Task: estimate the r2SCAN+rVV10 result for a slab model of the monoclinic Hf0.5Zr0.5O2 (001) surface (P21/c, free-standing, 4 cation layers) (alternating Hf and Zr planes, 2 O per surface per 27 Å² cell replaced by 2 F each) (remark: not checked against measurements).
Answer: eff. coordination no., cation layer 1 from the higher-vacuum-level side 6.5, eff. coordination no., cation layer 2 from the higher-vacuum-level side 6.8, eff. coordination no., cation layer 3 from the higher-vacuum-level side 6.8 and eff. coordination no., cation layer 4 from the higher-vacuum-level side 6.5

Q: What does r2SCAN+rVV10 give for a free-standing (110)-oriented film of polar orthorhombic HfO2 (Pmn21, 5 cation layers thick) (clean surfaces, biaxial strain ε = +1.5%, indices of the 3.4 × 5.1 × 3.8 Å bulk cell) (remark: not checked against measurements)?
A: The effective coordination number in cation layer 1 from the surface, averaged over both faces is 5.3, the effective coordination number in cation layer 2 from the surface, averaged over both faces is 6.75 and the effective coordination number in cation layer 3 from the surface, averaged over both faces is 6.7.